Zn3ZrTi2N6 (space group P31m) was studied in LC-ωPBE (remark: doubtful: it includes the strain energy of another functional's geometry), where its enthalpy of mixing ΔH_mix from the P3m1 end members ZnZrN2 and ZnTiN2 equals 12.25 meV per atom.